DFT results

crystal; space group; case; theory; remark; result
monoclinic C5H4Br2OS2; No. 15; at 1 GPa; r²SCAN+D3(BJ); -; lowest ω_opt(Γ) (< 0 if imaginary) 47.63 cm^-1
hexagonal GeTiZr; No. 189; -; r2SCAN meta-GGA; -; electronic DOS in a window of about ±0.2 eV centered on the Fermi energy 0.588 states/eV per atom
tetragonal Ag3Ta; No. 129; -; OFR2; doubtful: it includes the strain energy of another functional's geometry; formation energy from the elements 0.07 eV per atom
rhombohedral C2Sc3; No. 166; at 5 GPa; r2SCAN meta-GGA; -; electronic DOS in a window of about ±0.2 eV centered on the Fermi energy 0.311 states/eV per atom
tetragonal As3Ga2In4P3; No. 115; -; PET-MAD-S 1.6 (machine-learned potential); -; "VRH shear modulus G 32.93 GPa; Hill-averaged Young's modulus 84.11 GPa; elastic stiffness c11 112.4 GPa; elastic stiffness c12 26.61 GPa; elastic stiffness c13 48.15 GPa; elastic stiffness c33 95.46 GPa"
orthorhombic Ni4Pd3; No. 44; spins ferromagnetic; DFT (PBEsol); -; atomic volume 12.3 Å3/atom
trigonal AgAlO5Sc2; No. 156; -; B3LYP; -; "calculated direct band gap 1.919 eV; median ħω of optical transitions 9.191 eV"
hexagonal CGaNbZr; No. 187; P-6m2 order with 33% unlike pairs; HSE06 hybrid DFT; -; electronic DOS in a window of about ±0.4 eV centered on the Fermi energy 0.267 states/eV per atom